When an O atom (bonded to 3 Al at 1.85 to 1.89 Å; 2.8 Å from the defect's centre; 3.5 Å into the amorphous Al2O3 from the interface at the N face (000-1) of GaN) at interstitial H (charge +1; 5.3 Å into the amorphous Al2O3 from the interface at the N face (000-1) of GaN) in a stack of Al2O3 film on the GaN(0001) substrate is calculated with PBEsol ΔSCF on HSE06 geometries (remark: atoms' shifts narrowly missed their lab check; one small model of the interface; the glass has partly ordered; includes a wider rearrangement of the stack), the oxygen 1s binding energy minus its average over the interior of the amorphous Al2O3 lacking the defect is 0.64 eV, the initial-state contribution to the O 1s core-level shift relative to the mean line position inside defect-free amorphous Al2O3 is 0.90 eV and the ΔBE(O 1s), final-state component, w.r.t. avg. BE inside defect-free a-Al2O3 is -0.26 eV.

When the reaction N2H4* → NH2NH* + H* on Ru(0001) precovered with 1.3 cod per nm² (1.59 nm² cell, cod: 1,5-cyclooctadiene) is calculated with rev-vdW-DF2 (remark: this method missed its lab check on clean surfaces' barriers; the clean surface's cell may differ in width), the coverage-induced shift of the transition-state energy from its clean-surface value, both relative to the gas phase is 0.34 eV.

We ran HSE06 ΔSCF on r2SCAN+rVV10 geometries on a surface Al atom (bonded to 3 N; 1.9 Å below the adsorbate-free surface's top heavy atom) beside intact adsorbed InMe3 on AlN(0001) slab with three F adatoms per four first-layer Al atoms (adsorbed at a surface density of 1.00 × 10¹⁴ per cm²) (remark: its lab check passed, but had no case like this; the slab has an unscreened polarization field; partly dissociated, with a bond stretched by over 18%; the slab's own field lowers the top's lines by roughly 0.55 eV against the substrate's; at best metastable, as a reacted form is lower; a bond of the surface opens) and found that its Al 2p3/2 chemical shift referenced to the substrate's own Al 2p3/2 line is 0.63 eV.

We ran GGA-PBEsol on Ti54Si36C10 as a non-crystalline solid (melted and then quenched) (remark: some light atoms bonded to each other; a learned potential made the glass) and found that its volumetric mass density is 4.34 g/cc.

We ran transition-state theory on r2SCAN+rVV10 on the reaction O-GaMe2* + tBuOH → O-GaMe(OtBu)* + CH4 (co-reactant's ligand exchange; following O-H* + GaMe3 → O-GaMe2* + CH4; the grafted Ga is bonded to one O and one OH of the surface) on (101) surface of α-cristobalite SiO2 with 4.9 Q³ silanols per nm² (1.63 nm² surface cell) (remark: this method missed its lab check on barriers) and found that its log10 k for the surface reaction of the adsorbed reactant (k in s⁻¹, 100 °C) is -0.9, its log10 k for the surface reaction of the adsorbed reactant (k in s⁻¹, 200 °C) is 2.0, its log10 k for the surface reaction of the adsorbed reactant (k in s⁻¹, 300 °C) is 3.8 and its log10 k for the surface reaction of the adsorbed reactant (k in s⁻¹, 400 °C) is 5.1.

When Al(iPr-amd)(CH3)2(ads) → Al(CH3)2(ads) + iPr-amd(ads) on NiAl(100) with Al termination (iPr-amd: N,N'-diisopropylacetamidinate) is calculated with r2SCAN+rVV10//rev-vdW-DF2 (remark: the same calculation in rev-vdW-DF2 missed its lab check), the forward activation barrier from the adsorbed reactant is 0.69 eV and the transition-state energy referenced to the vapor-phase reactant is -1.83 eV.

We ran HSE on calcium at the gallium position in β-gallium(III) oxide [C2/m] (charge +1, spin 1, on the Ga site with 6 O at a mean 2.00 Å, about C1 symmetry, nucleus: O with 3 Ga at 1.91 to 2.06 Å, 4.92 Å from the atom with the most spin) and found that its isotropic hyperfine interaction with the oxygen-17 nucleus is -37.3 MHz, its anisotropic part b of the ¹⁷O hyperfine interaction (A∥ = a_iso + 2b) is -31.5 MHz, its C_Q(¹⁷O) is -2.50 MHz, its EFG asymmetry parameter η is 0.27, its spin density integrated over the atom's Voronoi cell is 0.384 electrons and its site-projected net spin of s character (PAW sphere) is 0.012 electrons.

When titanium disilicide [Cmcm] (C49, axes ordered a < c < b, [001] uniaxial tension, transverse and shear stresses relaxed) is calculated with r²SCAN, the transverse strain ε_⊥ orthogonal to [100] and the load under an applied tensile strain of 1% is -0.2 %, the transverse strain ε_⊥ orthogonal to [100] and the load under an applied tensile strain of 2.5% is -0.5 %, the transverse strain ε_⊥ orthogonal to [100] and the load under an applied tensile strain of 5% is -1.0 %, the transverse strain ε_⊥ orthogonal to [100] and the load under an applied tensile strain of 7.5% is -1.2 %, the transverse strain ε_⊥ orthogonal to [100] and the load under an applied tensile strain of 10% is -1.6 % and the transverse strain ε_⊥ orthogonal to [100] and the load under an applied tensile strain of 12.5% is -1.9 %.

We ran PBE0-D3(BJ) on r2SCAN+rVV10 geometries on the reaction Si-O + NH3 → Si-NH2 + H-O of one molecule with one Si-O bond in ZrSiO4 with an amorphous structure (attack at the Si of one SiO4 unit, 1.64 Å bond taken as typical, leaving O shared by 2 Si with a bridging angle of 120°) (remark: a learned potential made the glass; the highest of 2 saddles) and found that its computed HOMO–LUMO gap of the transition-state cell at Γ is 4.54 eV.

We ran HSE06 on r2SCAN geometries on an O atom (bonded to 2 In and 2 Zn at 1.95 to 2.21 Å) in amorphous InGaZnO_x (In/Ga/Zn molar ratio 2/1/2) (sample 6, generated by quenching, no defect introduced) (remark: such values missed their lab check; a learned potential made the glass) and found that its ¹⁷O C_Q is 1.49 MHz.

We ran HSE06 on r2SCAN geometries on a Ga atom (bonded to 4 O at 1.84 to 1.91 Å) in amorphous InGaZnO_x (In/Ga/Zn molar ratio 10/1/1) (sample 7, generated by quenching, no defect introduced) (remark: such values missed their lab check; a learned potential made the glass; the sign means little, as η is near 1) and found that its ⁷¹Ga quadrupole coupling C_Q (eQV_zz/h) is -13.4 MHz.

We ran harmonic transition-state theory on optB88-vdW//rev-vdW-DF2 on the dissociation of adsorbed CH3CH2OH into adsorbed CH3CH2O and H on Mo(110) with 1.7 preadsorbed ethylbenzene molecules per nm² (1.75 nm² cell, PhEt: ethylbenzene) (remark: the same calculation in rev-vdW-DF2 missed its lab check on clean surfaces' barriers; the search may have missed a lower arrangement of the layer; any barrier to entering the layer is left out) and found that its log10(s_r) at 300 °C, with s_r the reactive sticking coefficient without blocking by the layer is 0.0.

When titanium in an interstitial position in zincblende zinc sulphide is calculated with HSE (remark: a lower state may be missing; a charge may not be stable; a further charge may be stable; this method missed its lab check), the most positive thermodynamically stable charge state is 4 e.

When Zn(OH)(H2O)2-OIn(OH)2(H2O) dissolved in water (dash indicates the target bond, before onset of attack) is calculated with ωB97M-V/SMD//B3LYP-D4, the Wiberg index of the scissile Zn–O bond to the leaving group is 0.16, the partial charge on the central Zn from IAO population analysis is 1.56 e, the IAO-derived partial atomic charge on the O being displaced is -1.03 e, the HOMO eigenvalue is -10.295 eV and the energy of the lowest unoccupied molecular orbital (which may be diffuse) is 0.027 eV.

When a bilayer of HfSSe (Se-Hf-S from the bottom) on ZrS2 in AbC BcA stacking (sites lettered from the bottom, anions in capitals, strained to a common lattice) is calculated with optB86b-vdW (remark: not checked against measurements; sensitive to the choice of valence shells), the ΔE relative to AbC AbC stacking is 28.84 meV per unit cell and the perpendicular distance between facing atomic planes of neighbouring layers is 3.132 Å.

When Hf on La's site next to Hf on La's site in hexagonal La2O3 [P-3m1] (charge -1, spin 1/2, about C1 symmetry, nucleus: La with 7 O at 2.37 to 3.10 Å, with the most spin) is calculated with r2SCAN on HSE06 geometries (remark: this charge is never the stable one; the cell is far too small for this state; the isotropic part lacks core polarization), the A_iso(¹³⁹La) is 65.6 MHz and the anisotropic ¹³⁹La hyperfine coupling constant b (A∥ = a + 2b) is 7.18 MHz.

We ran DD-PBE0 on HSE06 geometries on Be on Si's site next to F on C's site in 4H-SiC [P63mc] (4H polytype, charge 0, spin 1/2, on the hexagonal site of Si and the quasi-cubic site of C, about C1 symmetry, nucleus: Si with 4 C at 1.88 to 1.89 Å, 2.91 Å from the atom with the most spin) (remark: this charge is never the stable one) and found that its spin density integrated over the atom's Voronoi cell is 0.024 electrons.

When the gas-phase protolysis Ta(CH3)2Cl2I + HI → Ta(CH3)Cl2I2 + CH4 is calculated with transition-state theory with Eckart tunneling on ωB97M-V//ωB97X-D3(BJ) (remark: this method missed its lab check on rates), the base-10 logarithm of the high-pressure-limit probability of reaction per collision at 100 °C is -11.1, the base-10 logarithm of the high-pressure-limit probability of reaction per collision at 200 °C is -9.8, the base-10 logarithm of the high-pressure-limit probability of reaction per collision at 300 °C is -8.9 and the base-10 logarithm of the high-pressure-limit probability of reaction per collision at 400 °C is -8.2.

We ran HSE on V_O–H complex near the a-ZrO2/a-Al2O3 interface (z = 0.1 Å into amorphous Al2O3, with z = 0 at interface 1) (remark: one site in one model; the passivant doesn't stay bonded at the defect; its depth differs with its charge) and found that its total spin magnetization in charge state +3 is 0.00 Bohr magnetons, its nearest-neighbor distance of the H atom, to O, charge state +3 is 0.992 Å and its Q(H) from IAO analysis, charge state +3 is 0.38 e.

We ran DD-PBE0 on HSE06 geometries on calcium in an interstitial position in silicon-I (charge 0, spin 1, about C3v symmetry, nucleus: Si with 4 Si at 2.34 to 2.36 Å, 4.56 Å from the atom with the most spin, mean of 6 alike) (remark: probably depends on the cell's size) and found that its spin density integrated over the atom's Voronoi cell is 0.012 electrons.

We ran TASK on r2SCAN geometries on GaSb (space group F-43m) doped with Mg to 1.1×10²¹ cm⁻³ (6.25% substitution of Ga) (neutral dopants in a periodic supercell, lattice constants fixed at the undoped r2SCAN+rVV10 values, without SOC) (remark: not checked against measurements) and found that its carrier group velocity at the Fermi surface divided by that of the pristine host band, corrected for the array's zone folding is 0.94, its Fermi-surface spectral weight of the unfolded band is 90 %, its Mg character of the band at the Fermi surface is 0.7 % and its replaced-atom character of the undoped band at the Fermi surface is 1.5 %.

When a single silver adatom at the B-type step edge, with its triangular microfacet, on zinc (0001) is calculated with GGA-PBEsol (remark: the same calculation in r2SCAN+rVV10 missed its lab check on barriers), the hop barrier on the terrace at the top of the step is 0.009 eV, the edge-diffusion activation barrier at the lower step edge (hop mechanism) is 0.308 eV, the step-edge crossing barrier for a downward hop, referenced to the adatom at the upper edge is 0.087 eV, the saddle-point energy for hopping down the step relative to the terrace-diffusion saddle point is -0.071 eV, the step-descent barrier by exchange, from the upper step edge is 0.004 eV and the ES barrier for descent by exchange, E_saddle(step) − E_saddle(terrace) is -0.154 eV.

When an O atom (bonded to 3 Ga; 2.66 Å from the defect) at an O vacancy holding two H (charge 0; as two H on metals; the missing O was bonded to 2 Ga and 1 Zn; nearest metals Ga at 1.7 Å, Ga at 1.9 Å, Zn at 2.0 Å, Ga at 3.0 Å and Ga at 3.2 Å) in amorphous gallium-zinc oxide (5:1 Ga:Zn) is calculated with LAK on r2SCAN geometries (remark: such values missed their lab check; a learned potential made the glass), the ¹⁷O C_Q is 5.51 MHz.

When the adsorbed product of the step WF6 → WF5* + F* on bare m-HfO2(-111) surface (adsorbed at a surface density of 0.76 × 10¹⁴ per cm²) is calculated with r2SCAN on r2SCAN+rVV10 geometries (remark: the product may have lower forms), the vacuum level (VL) shift due to the adsorbate, referenced to the adsorbate-free surface is 0.75 eV.